At the PBEsol+D3 level, LiIn2AsTe2 (I-4m2) shows a softest optical mode frequency at q = 0 (negative if unstable) of 27.82 cm⁻¹.